Computed values

r²SCAN+rVV10 run on a Si dangling bond (backed by two Si and one O) near the interface of HfO2 on Si(001), 0.4 Å into the Si from interface 1, the upper (001) face of Si against HfO2, total charge 0, reaction: Si-H + NH3 → Si-NH2 + H2 (remark: one path at one site in one model; not checked against measurements) finished: energy of the initial state with respect to a lone neutral passivated site and a free NH3 molecule = -0.11 eV, E(TS) w.r.t. isolated passivated site (q = 0) + gas-phase NH3 = 1.37 eV